First-principles data

formula; symmetry; functional; surface energy σ [J m⁻²]
monoclinic GeScTe₄(130) surface; C2/m; r²SCAN; 0.2